Computed values

With HSE06 ΔSCF, we obtain for a Si atom (bonded to 4 C at 1.84 to 1.98 Å; 0.8 Å into the 4H-SiC from the interface at the Si face (0001) of 4H-SiC) in a stack of nitrided SiO2 film on the polar 4H-SiC surfaces (remark: atoms' shifts narrowly missed their lab check; one small model of the interface; the frozen core made Si's shifts 12% too large in test molecules) a core-level Si 2p binding-energy shift (relative to the mean line inside the 4H-SiC) of 0.03 eV.